Calculated properties

Ag2Sc2TiS6 (P-31m) by r²SCAN + spin-orbit coupling (remark: The undoped crystal's own electrons and holes change the coefficient by 10 μV/K or more up to 10¹⁸ per cm³ at 600 K and up to 10¹⁹ at 900 K, and the second set's often at heavier doping and lower temperature too. Those values hang on the gap, and on giving electrons and holes the same relaxation time. r2SCAN usually makes a gap too narrow. HSE06 gives these bands a gap of 1.23 eV) => intrinsic Seebeck coefficient at 600 K with DOS scattering 402 μV/K, intrinsic Seebeck coefficient at 900 K with DOS scattering 289 μV/K
Zn2GeS4 (#121) by DFT-r2SCAN (remark: signs depend on the cell's orientation) => d14 2.0 pC/N, d36 5.5 pC/N
Ba2Y3Si2O8F5 (#32) by DFT-r2SCAN (remark: without LO-TO splitting) => maximum zone-center phonon frequency (no LO-TO splitting) 1000 cm⁻¹
BaPbSi2O6 (#63), electron carriers by r²SCAN + spin-orbit coupling => thermoelectric power (TEP) at 900 K with doping of 1e+18 per cubic centimetre -723 μV/K, thermoelectric power (TEP) at 900 K with doping of 1e+19 per cubic centimetre -524 μV/K, thermoelectric power (TEP) at 900 K with doping of 1e+20 per cubic centimetre -326 μV/K, thermoelectric power (TEP) at 900 K with doping of 1e+21 per cubic centimetre -126 μV/K
LaB2O4F (#61) by DFT-r2SCAN => 1D u_rms(La) at 0 K 0.034 Å, 1D u_rms(B) at 0 K 0.055 Å, 1D u_rms(O) at 0 K 0.063 Å, 1D u_rms(F) at 0 K 0.067 Å
CaZnSi2O6 clinopyroxene by DFT-r2SCAN => vibrational Helmholtz energy A_vib at 50 K 85 meV atom⁻¹, vibrational Helmholtz energy A_vib at 100 K 84 meV atom⁻¹, vibrational Helmholtz energy A_vib at 200 K 77 meV atom⁻¹, vibrational Helmholtz energy A_vib at 298 K 64 meV atom⁻¹, vibrational Helmholtz energy A_vib at 600 K -10 meV atom⁻¹, vibrational Helmholtz energy A_vib at 1000 K -160 meV atom⁻¹
iridium(III) sulfide (#60) by HSE06 + spin-orbit coupling => intrinsic carrier concentration at 900 K 6.9e+15 cm⁻³
Cr3Sn2Se8 (C2/m), at 600 K by DFT-r2SCAN (remark: metallic, and in good metals electrons carry most of the heat; the lattice part leaves out scattering by electrons, so may be too high) => a-axis κph within one 100 nm crystallite 0.87 W m-1 K-1, b-axis lattice thermal conductivity of a single 100 nm grain 1.1 W m-1 K-1, grain-interior phonon thermal conductivity parallel to c at 100 nm grain size 0.64 W m-1 K-1
NaI3O8 (#81), at 300 kelvin by DFT-r2SCAN => upper cut-off frequency enclosing 50% of the integrated spectral thermal conductivity κ(ω) 31 cm⁻¹, upper cut-off frequency enclosing 90% of the integrated spectral thermal conductivity κ(ω) 155 cm⁻¹
Y2Te4O11 (C2/c) by DFT-r2SCAN => Y a-axis RMS displacement at 298 K 0.072 Å, Y rms displacement from equilibrium along b, ⟨u_b²⟩^(1/2), at 298 K 0.076 Å, square root of the c-axis mean-square displacement (MSD) of Y at 298 K 0.084 Å, Te a-axis RMS displacement at 298 K 0.081 Å, Te rms displacement from equilibrium along b, ⟨u_b²⟩^(1/2), at 298 K 0.082 Å, square root of the c-axis mean-square displacement (MSD) of Te at 298 K 0.080 Å
low-temperature germanium disulfide (#43) by r²SCAN+rVV10 => highest lattice vibrational frequency 442 cm⁻¹, highest zone-centre LO frequency 442 cm⁻¹, ⟨ωph⟩ 236 cm⁻¹, ΘD from the first moment of the phonon DOS 453 K, width of the widest forbidden frequency range between phonon bands 107 cm⁻¹, phonon zero-point energy EZP 44.0 meV atom⁻¹; vs expt.: GeS2 (amorphous): Debye temperature = 170 K (low-temperature limit)
rhodium monotelluride (#194) by DFT-r2SCAN => ħω_p 5.7 eV, rms Fermi velocity √⟨v_F²⟩ 0.65 ×10⁶ m/s, ħω_ln 12 meV, Allen–Dynes root-mean-square phonon frequency ω2 13 meV, Eliashberg function moment 2∫ω α²F(ω) dω 110 meV², phonon energy at which the cumulative electron-phonon coupling λ(ω) reaches half its total 12 meV
BaMn2P2 (I4/mmm) by DFT-r2SCAN => Δa/a (%) per 1% ΔV/V 0.31, linear strain along c (%) per 1% increase in volume 0.39
omega-hafnium, 4f core orbital of hafnium, reference: hafnium, in space group 194 by DFT-r2SCAN => Fermi-referenced EB 14.01 eV, core-level ΔEb -0.19 eV, core-level shift in the initial-state approximation -0.17 eV, final-state contribution to the CLS -0.01 eV
Ca3La4O9 (R3), holes by HSE06 + spin-orbit coupling => thermoelectric power (TEP) at 300 K with doping of 1e+18 per cubic centimetre 700 μV/K, thermoelectric power (TEP) at 300 K with doping of 1e+19 per cubic centimetre 502 μV/K, thermoelectric power (TEP) at 300 K with doping of 1e+20 per cubic centimetre 306 μV/K, thermoelectric power (TEP) at 300 K with doping of 1e+21 per cubic centimetre 125 μV/K
ZnInAlO4 (#63), electron carriers by HSE06 + spin-orbit coupling => thermoelectric power (TEP) at 600 K with doping of 1e+18 per cubic centimetre -426 μV/K, thermoelectric power (TEP) at 600 K with doping of 1e+19 per cubic centimetre -234 μV/K, thermoelectric power (TEP) at 600 K with doping of 1e+20 per cubic centimetre -81 μV/K
Mg4FeO5 (#2) by r²SCAN+U and HSE06 => frequency of the most intense IR-active phonon 373 cm⁻¹, intensity of the strongest IR band 1324 km/mol, summed IR intensity ΣI_IR 6094 km/mol, ωLO,max 708 cm⁻¹
Ca2CdP2 (#36) by DFT-r2SCAN => 1D u_rms(Ca) at 0 K 0.054 Å, 1D u_rms(Cd) at 0 K 0.041 Å, 1D u_rms(P) at 0 K 0.053 Å
niobium diphosphide (#12) by DFT-r2SCAN => vibrational Helmholtz energy A_vib at 50 K 52 meV atom⁻¹, vibrational Helmholtz energy A_vib at 100 K 51 meV atom⁻¹, vibrational Helmholtz energy A_vib at 200 K 42 meV atom⁻¹, vibrational Helmholtz energy A_vib at 298 K 24 meV atom⁻¹, vibrational Helmholtz energy A_vib at 600 K -69 meV atom⁻¹, vibrational Helmholtz energy A_vib at 1000 K -251 meV atom⁻¹
Nb3B2 (#127), electron carriers by r²SCAN + spin-orbit coupling (remark: The undoped crystal's own electrons and holes change the coefficient by 10 μV/K or more up to 10²¹ per cm³ at 300 K, up to 10²¹ at 600 K and up to 10²¹ at 900 K, and the second set's often at heavier doping and lower temperature too. Those values, of which some even have their sign reversed, hang on the overlap, and on giving electrons and holes the same relaxation time. r2SCAN can close a real gap) => thermoelectric power (TEP) at 600 K with doping of 1e+18 per cubic centimetre 8 μV/K, thermoelectric power (TEP) at 600 K with doping of 1e+19 per cubic centimetre 8 μV/K, thermoelectric power (TEP) at 600 K with doping of 1e+20 per cubic centimetre 8 μV/K, thermoelectric power (TEP) at 600 K with doping of 1e+21 per cubic centimetre 8 μV/K
Sc2WO6 (P42/mnm), at 600 K by DFT-r2SCAN => lattice thermal conductivity κL in the a direction 5.0 W m-1 K-1, lattice thermal conductivity along the b axis 5.0 W m-1 K-1, κ_lat (c axis) 4.7 W m-1 K-1
rock-salt strontium sulfide, at 300 kelvin by r²SCAN+rVV10 => phonon thermal conductivity (κph) 14 W m-1 K-1, κL (isotopically pure) 14 W m-1 K-1, lattice thermal conductivity at a grain size of 100 nm 7.2 W m-1 K-1, lattice thermal diffusivity αL 9.7 mm²/s, volumetric heat capacity at constant volume 1.44 MJ/(m³ K), heat-capacity-weighted phonon–phonon linewidth in per cent of frequency 0.96
orpiment (arsenic trisulfide) (#14), free holes by r²SCAN + spin-orbit coupling => thermoelectric power (TEP) at 900 K with doping of 1e+18 per cubic centimetre 717 μV/K, thermoelectric power (TEP) at 900 K with doping of 1e+19 per cubic centimetre 519 μV/K, thermoelectric power (TEP) at 900 K with doping of 1e+20 per cubic centimetre 322 μV/K, thermoelectric power (TEP) at 900 K with doping of 1e+21 per cubic centimetre 143 μV/K
NdTeCl (P4/nmm), at 600 K by r²SCAN+rVV10 => lattice thermal conductivity κL in the a direction 2.4 W m-1 K-1, lattice thermal conductivity along the b axis 2.4 W m-1 K-1, κ_lat (c axis) 1.8 W m-1 K-1
Y2IrAl4Ge2 (I4/mmm) by DFT-r2SCAN => resistivity ρ at 300 K 27 μΩ-cm
calcium stannate (#62) by DFT-r2SCAN => average linear TEC at T = 100 K 3.2 ×10⁻⁶ K⁻¹, average linear TEC at T = 200 K 6.4 ×10⁻⁶ K⁻¹, average linear TEC at T = 300 K 8.0 ×10⁻⁶ K⁻¹, average linear TEC at T = 400 K 8.8 ×10⁻⁶ K⁻¹, average linear TEC at T = 500 K 9.3 ×10⁻⁶ K⁻¹, average linear TEC at T = 700 K 9.7 ×10⁻⁶ K⁻¹
Zn4Te3Se (#215), free holes by PBEsol on HSE06 bands + spin-orbit coupling => multivalley density of states effective mass (300 K) 0.76 mₑ, effective DOS at 300 K 1.7 ×10¹⁹ per cm³, modeled Seebeck coefficient at a carrier concentration of 1 × 10¹⁸ cm⁻³ and 300 K 420 μV/K, modeled maximum power factor at 300 K 12 μW/(cm K²), high-frequency dielectric constant 7.30, static dielectric constant 10.0
pseudocubic Si3P4 (#215), electron carriers by HSE06 + spin-orbit coupling => thermoelectric power (TEP) at 900 K with doping of 1e+18 per cubic centimetre -483 μV/K, thermoelectric power (TEP) at 900 K with doping of 1e+19 per cubic centimetre -444 μV/K, thermoelectric power (TEP) at 900 K with doping of 1e+20 per cubic centimetre -254 μV/K, thermoelectric power (TEP) at 900 K with doping of 1e+21 per cubic centimetre -107 μV/K
barium hexafluoropalladate (#166) by DFT-HSE06 => high-frequency dielectric constant 2.72, optical index n 1.65, Δn 0.078, reflectance R (hν < Eg) 0.060, electronic polarizability 10.1 Å³ per formula unit
corundum-type gallium oxide, at 600 kelvin by DFT-r2SCAN => cubic anharmonicity of the forces at classical thermal amplitudes as a percentage of the harmonic term 18, four-phonon scattering as a percentage of all scattering of heat-carrying phonons 9, percentage of lattice thermal conductivity from wave-like tunnelling 11
Sr6P3N (#148), at 600 kelvin by r²SCAN+rVV10 => phonon thermal conductivity (κph) 1.3 W m-1 K-1, κL (isotopically pure) 1.3 W m-1 K-1, lattice thermal conductivity at a grain size of 100 nm 1.1 W m-1 K-1, lattice thermal diffusivity αL 1.0 mm²/s, volumetric heat capacity at constant volume 1.31 MJ/(m³ K), heat-capacity-weighted phonon–phonon linewidth in per cent of frequency 5.3
Mg3BiSb (P21/m), at 300 K by r²SCAN+rVV10 => median group speed of heat-carrying modes in the direction of poorest heat conduction 1.1 km s⁻¹, median phonon lifetime (heat-carrying modes, minimum-κ direction) 44 ps